Computed values

[LAK on r²SCAN geometries] InGaZnO4 quenched into the amorphous state at 3 K ps⁻¹, O atom (bonded to 1 Ga and 2 Zn; 2.81 Å from the defect) at an O vacancy holding two H (charge +2; as one H on metal and a hydroxyl; the missing O was bonded to 3 Ga; nearest metals Ga at 1.6 Å, Ga at 2.1 Å, Ga at 2.7 Å, Ga at 2.9 Å and In at 3.4 Å) (remark: such values missed their lab check; a learned potential made the glass; includes a lasting rearrangement of the glass): quadrupole coupling C_Q of ¹⁷O = 2.77 MHz